Computed values

| formula | symmetry | system | theory | remark | A_iso(²⁵Mg) [MHz] | b(²⁵Mg) = (A∥ − a)/2 [MHz] |
|---|---|---|---|---|---|---|
| monoclinic zirconium dioxide | P2_1/c, No. 14 | pair made of oxygen-site carbon and zirconium-site magnesium (CO–MgZr), charge 0, spin 1, on the O site with 3 Zr at a mean 2.09 Å, about C1 symmetry, nucleus: Mg with 6 O at 2.00 to 2.34 Å and 1 C at 2.40 Å, part of the defect, 2.4 Å from the atom with the most spin | r²SCAN on HSE06 geometries | the isotropic part lacks core polarization | 1.01 | -0.27 |
| 4H-silicon carbide | - | pair made of silicon-site magnesium and silicon-site magnesium (MgSi–MgSi), 4H polytype, charge 0, spin 2, on the hexagonal site of Si and the quasi-cubic site of Si, about C1 symmetry, nucleus: Mg with 4 C at 2.06 to 2.13 Å, part of the defect, 2.06 Å from the atom with the most spin | hybrid DFT (HSE06) | a state with opposed spins is lower; the ground state is unsure; the isotropic part lacks core polarization | 5.36 | 0.65 |
| magnesium oxide (MgO) | - | pair made of oxygen-site nitrogen and oxygen-site nitrogen (NO–NO), charge +3, spin 1/2, about C2v symmetry, nucleus: Mg with 5 O at 1.97 to 2.13 Å and 1 N at 2.17 Å, 2.17 Å from the atom with the most spin, mean of 2 alike | PBEsol on HSE06 geometries | the isotropic part lacks core polarization | -6.96 | -1.05 |
| monoclinic hafnia | - | pair made of hafnium-site magnesium and oxygen-site nitrogen (MgHf–NO), charge 0, spin 1/2, on the O site with 3 Hf at a mean 2.08 Å, about C1 symmetry, nucleus: Mg with 6 O at 2.01 to 2.29 Å and 1 N at 2.37 Å, part of the defect, 2.37 Å from the atom with the most spin | PBEsol on HSE06 geometries | the isotropic part lacks core polarization | 1.48 | -0.27 |
| C | Fd-3m | Mg on C's site next to a vacancy of C, charge +1, spin 3/2, about C2h symmetry, nucleus: Mg with 6 C at 2.09 to 2.10 Å, part of the defect, 2.1 Å from the atom with the most spin | DD-PBE0 on HSE06 geometries | a state with opposed spins is lower; the ground state is unsure; the isotropic part lacks core polarization | 8.50 | 1.77 |
| gallium nitride (GaN) | - | pair made of gallium-site magnesium and gallium-site zinc (MgGa–ZnGa), charge 0, spin 1, about Cs symmetry, nucleus: Mg with 4 N at 2.02 to 2.09 Å, part of the defect, 2.09 Å from the atom with the most spin | r²SCAN on HSE06 geometries | probably depends on the cell's size; the isotropic part lacks core polarization | 2.26 | -0.47 |
| BN | F-43m | Mg on B's site next to a vacancy of N, charge +1, spin 1/2, about C3v symmetry, nucleus: Mg with 3 N at 1.91 Å, part of the defect, 2.48 Å from the atom with the most spin | DD-PBE0 on HSE06 geometries | the isotropic part lacks core polarization | -48.1 | -5.13 |
| aluminum nitride (AlN) | - | pair made of aluminum-site magnesium and aluminum-site titanium (MgAl–TiAl), charge -1, spin 1/2, about Cs symmetry, nucleus: Mg with 4 N at 2.01 to 2.07 Å, part of the defect, 3.0 Å from the atom with the most spin | hybrid DFT (HSE06) | the isotropic part lacks core polarization | 0.23 | -0.17 |
| cubic indium(III) oxide | - | pair made of indium-site magnesium and indium-site magnesium (MgIn–MgIn), charge -1, spin 1/2, on the In site with 6 O at a mean 2.18 Å and the In site with 6 O at a mean 2.19 Å, about C1 symmetry, nucleus: Mg with 6 O at 2.12 to 2.26 Å, part of the defect, 2.26 Å from the atom with the most spin | PBEsol on HSE06 geometries | this charge is never the stable one; the isotropic part lacks core polarization | 1.73 | -0.15 |